Calculated properties

DFT (r2SCAN) gives an N vacancy decorated with 2 H atoms in the interfacial region of Si2N2O on Si(001) (0.2 Å from interface 1 on the Si side) (remark: one site in one model; one charge is only metastable; the same calculation in HSE06 missed its lab check) a transition level above valence band of Si (0/-1) of 0.77 eV.
HSE06 on r2SCAN+rVV10 geometries predicts that 2H-WS2 (P63/mmc) doped on the S site to F/(F + S) = 6.25% (2.3×10²¹ cm⁻³) (bulk layered material, dopants in the neutral charge state, periodically repeated, pristine-host r2SCAN+rVV10 cell, Cs (m) point symmetry at the dopant site, without SOC) (remark: not checked against measurements; another form is close in energy, and other methods may prefer it) has a shift on doping of the fourth-lowest level into which the conduction band edge splits (majority spin) of 0.258 eV and a spectral weight of the fourth-lowest level into which the conduction band edge splits (majority spin) of 22 %.
DFT (r2SCAN) gives interstitial O near the orthorhombic Hf0.5Zr0.5O2(100)/amorphous SiO2 interface (0.1 Å into the orthorhombic Hf0.5Zr0.5O2 from interface 1, bonded to 2 Hf + 1 Zr at charge +1, bonded to 1 Hf + 1 Si + 1 Zr at charge -2) (remark: one site in one model; the defect moves or rebonds away from this site; the same calculation in HSE06 missed its lab check) a transition level above valence band of orthorhombic Hf0.5Zr0.5O2 (+1/0) of 0.97 eV and a transition level above valence band of orthorhombic Hf0.5Zr0.5O2 (0/-2) of 1.27 eV.
binary-encounter-Bethe (BEB) theory on Hartree-Fock orbitals with an ωB97M-V threshold gives gaseous Ge(SH) (name: (sulfanyl)germanium) (remark: this method missed its lab check) a peak total electron-impact ionization cross section of 8.38 Å².
DFT-PBEsol predicts that the band of the bend of OH bonded to Ga and In (the 2nd highest in wavenumber of 4 such; one mode per cell) at the reacting site before the step O-H* + O-AlCl2* → (O)2AlCl* + HCl (earlier: AlCl3 monomer binds at O-H and loses Cl as HCl) on amorphous InGaZnO4 with 6.9 OH per nm² (1.2 nm² cell) (remark: not checked against measurements; one small patch, and a learned potential made the glass; other bonds also changed, which the equation doesn't show) has an infrared intensity (per cell, field normal to the surface) of 4.5 km/mol.
r2SCAN+rVV10//rev-vdW-DF2 gives Ir(hfac) adsorbed on Ir(100) (hfac: hexafluoroacetylacetonate) (remark: the same calculation in rev-vdW-DF2 missed its lab check) a formation energy (against Ir(s), H2O(g), CH4(g), HF(g) and H2(g)) of 9.04 eV.
HSE06 on r2SCAN geometries predicts that yttrium-doped c-SrTiO3 (Pm-3m) (Y on 6.25% of Sr sites, 1.0×10²¹ Y atoms per cm³) (neutral dopants arranged periodically, fixed undoped r2SCAN cell, without spin-orbit interaction) (remark: this method missed its lab check; forms that distort the whole host were lower) has a calculated change in the band gap on doping (between the host-like band edges) of 0.070 eV.
r2SCAN+rVV10 gives the polar Pca2₁ phase of Hf0.5Zr0.5O2 with 6.25 cat.% Lu and compensating vacancies on 1.56% of O sites (film orientation (001), biaxial strain -2%, one Hf15Zr15Lu2O63 SQS, switching path: uniform, via Pbcm, oxygen through the cation planes) (remark: not checked against measurements) a switching barrier of 135.5 meV per formula unit, an energy of the reversed state relative to the start, with the dopants left in place of 2.5 meV per formula unit and a spontaneous polarization (half the charge switched along c) of 65.7 μC/cm².
transition-state theory on rev-vdW-DF2//r2SCAN+rVV10 predicts that the etch step Br2(g) → Br (on a further Ge and a further Ge) + Br (on a further H), with the surface's Ge-Ge and Ge-H parted, which frees HBr (the first reaction of Br2 near the Ge-Ge back bond of (*Ge)(*GeH)2GeH) on Ge(110) with a monolayer of H (one on each outermost Ge atom) (computational cell spanning 1.36 nm² in the surface plane) (remark: r2SCAN+rVV10 missed its lab check on barriers; another bond may react more easily) has a log10 of the rate of crossing the barrier in s⁻¹ (from the gas at 1 Torr, per free site, 25 °C) of -1.1, a log10 of the rate of crossing the barrier in s⁻¹ (from the gas at 1 Torr, per free site, 250 °C) of 0.1, a log10 of the rate of crossing the barrier in s⁻¹ (from the gas at 1 Torr, per free site, 600 °C) of 0.9, a log10 of the rate constant of crossing the barrier in s⁻¹ (from the adsorbed state, 25 °C) of 2.8, a log10 of the rate constant of crossing the barrier in s⁻¹ (from the adsorbed state, 250 °C) of 6.7 and a log10 of the rate constant of crossing the barrier in s⁻¹ (from the adsorbed state, 600 °C) of 8.8.
DFT (r2SCAN) predicts that O-site Cl in amorphous In-Zn mixed oxide ([In]:[Zn] = 1:5) (remark: a learned potential made the glass; not checked against measurements; a lower hop is often missed; one hop doesn't show how mobile it is; the sites that gave a value needn't be typical) has a standard deviation over sites of the lowest single-hop barrier (charge +1, Cl moves to another place) of 0.77 eV.
transition-state theory on RPBE with r2SCAN+rVV10's prefactor predicts that a single W adatom on Cu(100) with Ga in a quarter of its top layer (remark: not checked against measurements; the adatom is metastable, as it's lower once it enters or rearranges the surface; functionals disagree on its spin; the added element's arrangement is assumed) has a rate per path of hopping in the easiest direction (25 °C) of 6.0 s⁻¹, a rate per path of hopping in the easiest direction (100 °C) of 1300 s⁻¹, a rate per path of hopping in the easiest direction (250 °C) of 570000 s⁻¹ and a rate per path of hopping in the easiest direction (400 °C) of 1.7e+07 s⁻¹.
DFT (r2SCAN) predicts that Au migration by the vacancy mechanism in NiSi2 in Fm-3m (on Si's site, paired with a vacancy of Si) (remark: not checked against measurements; activation energies built on it missed their lab check) has a migration barrier (in all three dimensions) of 1.42 eV and a top of the highest hop in which the guest moves (above the lowest guest-vacancy pair) of 1.42 eV.
r2SCAN+rVV10 with HSE06 band edges gives zinc-site cadmium in MgZnSe2 in P-4m2, tetragonal (ordered phase of the alloy) an only stable charge of 0.00 e.
hybrid DFT (HSE06) predicts that zirconium-site lanthanum paired with zirconium-site lanthanum in baddeleyite (zirconium oxide) (charge -1, spin 1/2, about C1 symmetry, nucleus: O with 2 Zr at 2.09 to 2.15 Å and 2 La at 2.39 to 2.40 Å, 2.52 Å from the atom with the most spin) (remark: this charge is never the stable one) has an isotropic ¹⁷O hyperfine coupling a of -7.10 MHz, an axial ¹⁷O hyperfine coupling b (A∥ = a + 2b) of -8.87 MHz, a net spin on the atom (in its Voronoi cell) of 0.048 electrons, a net s spin on the atom (in its PAW sphere) of 0.001 electrons and a net p spin on the atom (in its PAW sphere) of 0.044 electrons.
DFT (r2SCAN) predicts that interstitial silver in ferroelectric SBT has a Bader charge of the Ag atom (defect charge +3) of 1.05 e, a Bader charge of the Ag atom (defect charge +2) of 0.81 e and a Bader charge of the Ag atom (defect charge +1) of 0.54 e.
ωB97M-V//r2SCAN+rVV10 gives the etch reaction InF3(s) + 2 CF3COOH(g) → InF(CF3COO)2(g) + 2 HF(g) of bulk crystalline InF3 in R-3c (remark: only r2SCAN+rVV10 has a lab check's verdict) an overall reaction energy per atom removed of 2.59 eV.
HSE06 on r2SCAN+rVV10 geometries predicts that antipolar orthorhombic (Pbca) HfO2 with N on 3.12% of the anion sites and H on 3.12% of the anion sites (supercell of Hf32O60N2H2, σij = 0 for all components) (remark: not checked against measurements) has an energy relative to the polar Pca21 phase of -13.9 meV per formula unit.
DD-RSH-CAM gives Re on In's site in In3AlAs4 in P-43m (an ordered alloy) a zero phonon line (electron capture at charge +1) of 0.59 eV, a relaxation energy (electron capture at charge +1) of 0.09 eV, an emission peak if radiative (electron capture at charge +1) of 0.50 eV and an emission width at 300 K (electron capture at charge +1) of 0.16 eV.
DFT (r2SCAN) gives an O atom (bonded to 1 In and 2 Ga; 3.98 Å from the defect) at an O vacancy with two H 3.5 and 4.1 Å away (charge 0; as two H on metals; the missing O was bonded to 1 In and 2 Ga; the metals nearest to the vacant site are Ga at 2.0 Å, In at 2.0 Å, Ga at 2.3 Å, In at 3.0 Å and In at 3.5 Å) in amorphous indium gallium oxide with an atomic In:Ga ratio of 1:2 (remark: not checked against measurements; a learned potential made the glass; with the core hole its sign may differ) an initial-state O 1s binding-energy shift (relative to its element's mean in the defect-free film) of 0.09 eV and an initial-state O 1s binding-energy shift (relative to the same atom without the defect) of -0.08 eV.
DFT (r2SCAN) predicts that oxygen replacing carbon at the silicon core of the Lomer edge dislocation in silicon carbide in F-43m, cubic (Burgers vector 1/2⟨110⟩, line along ⟨110⟩, glide plane (001), core structure: 5/7 ring, one defect per 12.3 Å of line) (remark: this method missed its lab check in Si; the crystal between the cell's cores is strongly sheared) has a binding energy to the dislocation (positive if they attract, charge +2) of 1.48 eV, a binding energy to the dislocation (positive if they attract, charge +1) of 1.76 eV and a binding energy to the dislocation (positive if they attract, charge 0) of 2.02 eV.
hybrid DFT (HSE06) predicts that an O vacancy holding one H (charge 0; as H on metal; the missing O was bonded to 1 Ga and 3 Zn; nearest metals Zn at 1.8 Å, Ga at 1.9 Å, Zn at 1.9 Å, Zn at 2.0 Å and Zn at 3.7 Å) in amorphous gallium zinc oxide with an atomic Ga:Zn ratio of 1:1 (remark: not checked against measurements; a learned potential made the glass; it may ionize in a larger cell) has an energy relative to the mean of the two neighbouring charge states (positive if this form is never stable) of 0.18 eV.
DFT (r2SCAN) predicts that yttrium-site gold in YAl3N4 in Cm, monoclinic (ordered phase of the alloy) (remark: this charge state isn't settled) has a distance from the Au atom to its nearest neighbour, N (charge +1) of 2.02 Å and a displacement of the Au atom from the lattice site (charge +1) of 0.36 Å.
LAK on r2SCAN geometries predicts that an O atom (bonded to 1 In and 2 Ga; to 2 In and 2 Ga without the defect; 3.29 Å from the defect) at an O vacancy holding one H (charge -1; as H on metal; the missing O was bonded to 3 In and 1 Zn; nearest metals In at 1.9 Å, Zn at 2.2 Å, In at 2.3 Å, In at 2.5 Å and Ga at 3.2 Å) in amorphous 4:1:1 indium-gallium-zinc oxide (remark: such values missed their lab check; a learned potential made the glass; it may ionize in a larger cell; metals trap two of the electrons, and in HSE06 such forms are almost never as stable as charge +1) has a quadrupole coupling C_Q of ¹⁷O of 4.72 MHz.
DFT (r2SCAN) gives O diffusion along the Σ5 (001) twist grain boundary in bcc W (remark: this method missed its lab check) an energy of the substitutional O above the most stable state of O there of 1.21 eV and an energy of the interstitial O above the most stable state of O there of 0.00 eV.